Formula, Space group, System, Theory, Remark, ²⁷Al isotropic hyperfine coupling constant [MHz], ²⁷Al dipolar hyperfine coupling b (A∥ = a_iso + 2b) [MHz]
alpha-Al2O3, R-3c, "C on O's site, charge +1, spin 1/2, about C1 symmetry, nucleus: Al with 6 O at 1.83 to 1.97 Å, 2.92 Å from the atom with the most spin", r2SCAN on HSE06 geometries, this charge is never the stable one; the isotropic part lacks core polarization, 16.4, 1.57
wurtzite AlN, P63mc, "O on N's site next to a vacancy of N, charge +1, spin 1/2, about Cs symmetry, nucleus: Al with 2 N at 1.88 Å and 1 O at 1.99 Å, with the most spin", DD-PBE0 on HSE06 geometries, the isotropic part lacks core polarization, 410, 20.5